First-principles data

TaPdTe5 in No. 63 / r²SCAN+rVV10 / mean Bader basin volume (Pd): 18.2 Å³ / mean Bader basin volume (Ta): 14.7 Å³ / mean Bader basin volume (Te): 32.8 Å³